DFT results

Pd atom adsorbed on the surface of a freestanding 1T-ZrSe2 monolayer was studied in rev-vdW-DF2 (remark: not checked against measurements), where its binding energy of the free neutral atom to the sheet (positive if bound) equals 3.62 eV.